Simulation summary

Within DFT-r2SCAN, V2IrPd (space group P4/mmm) is found to have a magnitude of the V spin magnetic moment with spin-orbit coupling of 0.69 Bohr magnetons.

Within r2SCAN+U, LiCrW2O8 (space group C2/c) is found to have an average net Bader charge per Li atom of 0.92 e, an average net Bader charge per Cr atom of 1.97 e, an average net Bader charge per W atom of 3.19 e and an average net Bader charge per O atom of -1.16 e.